Calculated properties

r2SCAN run on YPdF6 (P-1) finished: electron density of states mass = 10 m_e, effective density of conduction states at 300 K = 8.4e+20 per cm³, distance to the next conduction band of its spin = 0.54 eV, hole mass = 22 m_e, hole density of states mass = 15 m_e, effective density of valence states at 300 K = 1.4e+21 per cm³
r2SCAN+rVV10 run on C12H18Cl4N2OZn (P-1) finished: electron density of states mass = 7.4 m_e, effective density of conduction states at 300 K = 5e+20 per cm³, distance to the next conduction band = 0.00 eV, hole mass = 5.3 m_e, hole density of states mass = 6.0 m_e, effective density of valence states at 300 K = 3.7e+20 per cm³
r2SCAN+U+rVV10 run on cubic Cs2InCrCl6 (Fm-3m) finished: electron density of states mass = 12 m_e, effective density of conduction states at 300 K = 1.1e+21 per cm³, distance to the next conduction band of its spin = 0.00 eV, hole mass = 0.36 m_e, hole density of states mass = 0.81 m_e, effective density of valence states at 300 K = 1.8e+19 per cm³
r2SCAN run on tetragonal Rb2TlZrOF5 (I4mm) finished: electron density of states mass = 7.3 m_e, effective density of conduction states at 300 K = 4.9e+20 per cm³, distance to the next conduction band = 0.18 eV, hole mass = 1.0 m_e, hole density of states mass = 5.0 m_e, effective density of valence states at 300 K = 2.8e+20 per cm³
r2SCAN run on orthorhombic PrV2O6(IO3) (Pbcm) finished: electron density of states mass = 13 m_e, effective density of conduction states at 300 K = 1.1e+21 per cm³, distance to the next conduction band = 0.00 eV, hole mass = 5.4 m_e, hole density of states mass = 5.6 m_e, effective density of valence states at 300 K = 3.3e+20 per cm³
r2SCAN+U run on trigonal FrMo3O8 (P-3m1) finished: electron density of states mass = 4.9 m_e, effective density of conduction states at 300 K = 2.7e+20 per cm³, distance to the next conduction band of its spin = 0.09 eV, hole mass = 2.9 m_e, hole density of states mass = 7.0 m_e, effective density of valence states at 300 K = 4.6e+20 per cm³
r2SCAN run on orthorhombic KBi(SO4)Cl2 (P212121) finished: electron density of states mass = 5.1 m_e, effective density of conduction states at 300 K = 2.9e+20 per cm³, distance to the next conduction band = 0.00 eV, hole mass = 4.0 m_e, hole density of states mass = 3.2 m_e, effective density of valence states at 300 K = 1.5e+20 per cm³
r2SCAN run on monoclinic Tb3Si2S8I (C2/c) finished: electron density of states mass = 1.9 m_e, effective density of conduction states at 300 K = 6.8e+19 per cm³, distance to the next conduction band = 0.03 eV, hole mass = 1.9 m_e, hole density of states mass = 2.5 m_e, effective density of valence states at 300 K = 1e+20 per cm³
r2SCAN+U run on CaCr(CO3)2 (P-1) finished: electron density of states mass = 6.5 m_e, effective density of conduction states at 300 K = 4.2e+20 per cm³, distance to the next conduction band of its spin = 1.05 eV, hole density of states mass = 29 m_e, effective density of valence states at 300 K = 3.9e+21 per cm³, distance to the next valence band of its spin = 0.93 eV
r2SCAN+rVV10 run on barberiite (NH4BF4) finished: electron density of states mass = 0.60 m_e, effective density of conduction states at 300 K = 1.2e+19 per cm³, distance to the next conduction band = 1.99 eV, hole mass = 23 m_e, hole density of states mass = 17 m_e, effective density of valence states at 300 K = 1.8e+21 per cm³
r2SCAN run on monoclinic RbCoRhS3 (P21/m) finished: electron density of states mass = 4.9 m_e, effective density of conduction states at 300 K = 2.7e+20 per cm³, distance to the next conduction band of its spin = 0.12 eV, hole mass = 4.5 m_e, hole density of states mass = 7.2 m_e, effective density of valence states at 300 K = 4.9e+20 per cm³
r2SCAN+rVV10 run on triclinic C15H9NO3 (P-1) finished: electron density of states mass = 5.7 m_e, effective density of conduction states at 300 K = 3.4e+20 per cm³, distance to the next conduction band = 0.05 eV, hole mass = 2.8 m_e, hole density of states mass = 3.6 m_e, effective density of valence states at 300 K = 1.7e+20 per cm³